When trigonal PtSnTiSe6 (P312) is calculated with r²SCAN (remark: doubtful: it includes the strain energy of another functional's geometry), the energy of mixing ΔE_mix (reference states: Sn2PtSe6 and Ti2PtSe6, both in space group P-31m) is 51.53 meV/atom.